When an Al atom (bonded to 6 O at 1.77 to 2.09 Å; 5.2 Å into the amorphous Al2O3 from the interface) in a stack of a-Al2O3 on a-InGaZn4O7 is calculated with HSE06 ΔSCF (remark: atoms' shifts narrowly missed their lab check; one small model of the interface; the frozen core made Al's shifts 12% off in test molecules), the Al 2p XPS peak shift towards higher binding energy from the average position inside the amorphous Al2O3 is -0.18 eV.
When an Al atom (bonded to 4 O at 1.81 to 1.95 Å and 1 N at 1.94 Å; 1.0 Å into the amorphous Al2O3 from the interface at the N face (000-1) of GaN) in a stack of Al2O3-covered GaN(0001) is calculated with PBEsol ΔSCF on HSE06 geometries (remark: atoms' shifts narrowly missed their lab check; one small model of the interface; the glass has partly ordered; the frozen core made Al's shifts 12% off in test molecules), the Al 2p XPS peak shift towards higher binding energy from the average position inside the amorphous Al2O3 is 0.00 eV, the Al 2p BE shift due to initial-state effects, relative to the average BE inside the a-Al2O3 layer is 0.26 eV and the Al 2p final-state shift vs. the mean BE inside the a-Al2O3 layer is -0.26 eV.
We ran r2SCAN ΔSCF on Al on Zn's site next to interstitial F in InGaZnO4 (space group P2/m) (Ga and Zn ordered in rows, charge 0, atom: Al with 5 O at 1.79 to 2.15 Å and 1 F at 1.83 Å, part of the defect) (remark: such values missed their lab check, which had only other elements) and found that its ΔEB(Al 2p) relative to Al_Ga (q = 0) is -0.13 eV, its initial-state contribution to the Al 2p core-level shift relative to substitutional Al on the Ga site in charge state 0 is -0.19 eV and its Al 2p XPS shift due to final-state effects (referenced to aluminum substituting for gallium in the 0 charge state) is 0.06 eV.
We ran HSE06 ΔSCF on an Al atom (bonded to 3 O at 1.79 to 1.86 Å and 1 Al at 2.63 Å; 1.6 Å from the defect's centre; 4.7 Å into the amorphous Al2O3 from the interface) at an O vacancy (charge 0; 5.4 Å into the amorphous Al2O3 from the interface) in a stack of Al2O3 (amorphous) on Ga2O3(-201) (β phase) (remark: atoms' shifts narrowly missed their lab check; one small model of the interface; the glass has partly ordered; the frozen core made Al's shifts 12% off in test molecules) and found that its Al 2p chemical shift from the average binding energy in the bulk-like region of the amorphous Al2O3 in the absence of the defect is -1.16 eV.
We ran r2SCAN ΔSCF on HSE06 geometries on an Al atom (bonded to 4 O at 1.71 to 1.78 Å; 0.2 Å into the amorphous Al2O3 from the interface) in a stack of a-ZrO2 on a-Al2O3 (remark: atoms' shifts narrowly missed their lab check; one small model of the interface; the frozen core made Al's shifts 12% off in test molecules) and found that its Al 2p XPS peak shift towards higher binding energy from the average position inside the amorphous Al2O3 is -0.61 eV.
When the (Mg_Zn + Al_Zn) complex in wurtzite ZnO (space group #186) (charge +1, atom: Al with 4 O at 1.79 Å, part of the defect) is calculated with PBEsol ΔSCF on r2SCAN geometries (remark: such values missed their lab check, which had only other elements), the ΔEB(Al 2p) relative to Al_Zn (q = +1) is 0.01 eV.
We ran r2SCAN ΔSCF on HSE06 geometries on an Al atom (bonded to 1 H at 1.62 Å and 3 O at 1.71 to 1.81 Å; bonded to the added H; at the interface) at interstitial H (charge -1; 0.3 Å into the amorphous SiO2 from the interface) in a stack of a-Al2O3 on a-SiO2 (remark: atoms' shifts narrowly missed their lab check; one small model of the interface; includes a wider rearrangement of the stack; atoms move off their sites; the frozen core made Al's shifts 12% off in test molecules) and found that its Al 2p CLS vs. the same atom with the defect absent is -1.23 eV.
We ran PBEsol ΔSCF on HSE06 geometries on an Al atom (bonded to 4 O at 1.74 to 1.82 Å; 4.8 Å from the defect's centre; 0.3 Å into the amorphous In3GaZn2O8 from the interface) at an O vacancy with added NH (charge +3; spin moment 1 μB; 1.0 Å into the amorphous In3GaZn2O8 from the interface) in a stack of amorphous Al2O3 on amorphous In3GaZn2O8 (remark: atoms' shifts narrowly missed their lab check; one small model of the interface; the mean of any spin-split line; includes a wider rearrangement of the stack; atoms move off their sites; the frozen core made Al's shifts 12% off in test molecules) and found that its Al 2p CLS vs. the same atom with the defect absent is 0.49 eV.
We ran PBEsol ΔSCF on HSE06 geometries on an Al atom (bonded to 4 O at 1.78 to 2.12 Å; 1.7 Å from the defect's centre; 2.0 Å into the amorphous Al2O3 from the interface) at an O vacancy (charge 0; 3.3 Å into the amorphous Al2O3 from the interface) in a stack of cation-terminated In0.5Ga0.5As(001)/Al2O3 heterostructure (remark: atoms' shifts narrowly missed their lab check; one small model of the interface; the alloy is an ordered stand-in; the frozen core made Al's shifts 12% off in test molecules) and found that its Al 2p chemical shift from the average binding energy in the bulk-like region of the amorphous Al2O3 in the absence of the defect is 0.05 eV, its initial-state Al 2p CLS vs. the mean line of the defect-free a-Al2O3 interior is 0.76 eV and its final-state contribution to the Al 2p core-level shift relative to the mean line inside defect-free amorphous Al2O3 is -0.71 eV.
We ran HSE06 ΔSCF on r2SCAN geometries on the (V_Ge + Al_Ge) complex in diamond-cubic Ge (space group #227) (at the measured lattice, charge -3, atom: Al with 6 Ge at 2.72 to 2.73 Å, part of the defect) (remark: such values missed their lab check, which had only other elements; one k-point can split like atoms by about 0.3 eV) and found that its ΔEB(Al 2p) relative to Al_Ge (q = -1) is 0.78 eV.
We ran HSE06 ΔSCF on an Al atom (bonded to 4 O at 1.75 to 1.87 Å; 0.7 Å into the amorphous Al2O3 from the SiO2/Al2O3 interface nearest the channel's lower face) in a stack of Al2O3/SiO2/(001) Si heterostructure (remark: atoms' shifts narrowly missed their lab check; one small model of the interface; the frozen core made Al's shifts 12% off in test molecules) and found that its Al 2p XPS peak shift towards higher binding energy from the average position inside the amorphous Al2O3 is 0.82 eV.
We ran r2SCAN ΔSCF on vanadium (V, which isn't a vacancy) on Al's site in alpha-Al2O3 (space group R-3c) (charge +2, atom: Al with 6 O at 1.81 to 2.09 Å, 2.9 Å from the defect) (remark: such values missed their lab check, which had only other elements) and found that its Al 2p core-level shift (CLS) referenced to the ideal bulk crystal is 0.87 eV, its initial-state component of the aluminum 2p XPS chemical shift, referenced to the defect-free host is 0.93 eV and its final-state contribution to the Al 2p core-level shift relative to the perfect crystal is -0.06 eV.
We ran HSE06 ΔSCF on an Al atom (bonded to 3 O at 1.77 to 2.01 Å; 1.6 Å from the defect's centre; 3.7 Å into the amorphous Al2O3 from the interface) at an O vacancy (charge 0; 5.1 Å into the amorphous Al2O3 from the interface) in a stack of a-Al2O3 on a-InGaZnO4 (remark: atoms' shifts narrowly missed their lab check; one small model of the interface; the frozen core made Al's shifts 12% off in test molecules) and found that its Al 2p CLS vs. the same atom with the defect absent is -0.96 eV.
When an Al atom (bonded to 4 O at 1.74 to 1.81 Å; 1.4 Å into the amorphous Al2O3 from the interface) in a stack of a-Al2O3 on a-InGa3Zn2O8 is calculated with PBEsol ΔSCF on HSE06 geometries (remark: atoms' shifts narrowly missed their lab check; one small model of the interface; the frozen core made Al's shifts 12% off in test molecules), the Al 2p XPS peak shift towards higher binding energy from the average position inside the amorphous Al2O3 is -0.13 eV, the Al 2p BE shift due to initial-state effects, relative to the average BE inside the a-Al2O3 layer is -0.09 eV and the Al 2p final-state shift vs. the mean BE inside the a-Al2O3 layer is -0.04 eV.
When an Al atom (bonded to 2 O at 1.79 to 1.94 Å and 2 N at 1.87 to 1.89 Å; 2.0 Å from the defect's centre; 0.8 Å into the Al0.25Ga0.75N from the interface at the Ga face (0001) of Al0.25Ga0.75N) at an N vacancy (charge +3; 1.5 Å into the Al0.25Ga0.75N from the interface at the Ga face (0001) of Al0.25Ga0.75N) in a stack of Al2O3-covered Al0.25Ga0.75N(0001) is calculated with r2SCAN ΔSCF on HSE06 geometries (remark: atoms' shifts narrowly missed their lab check; one small model of the interface; the glass has partly ordered; includes a wider rearrangement of the stack; atoms move off their sites; the frozen core made Al's shifts 12% off in test molecules; not converged with the cell's size), the Al 2p CLS vs. the mean BE in the defect-free Al0.25Ga0.75N interior is 1.75 eV.
When an Al atom (bonded to 8 Ti at 2.79 to 3.01 Å and 1 Hf at 3.12 Å; in the electrode's outer plane) in a stack of monoclinic HfO2(001) between Ti3AlC(001) electrodes is calculated with r2SCAN ΔSCF (remark: atoms' shifts narrowly missed their lab check; one small model of the interface; the stack's own moments are left out; the frozen core made Al's shifts 12% off in test molecules), the ΔBE (Al 2p, vs. electrode-interior mean) is -0.03 eV.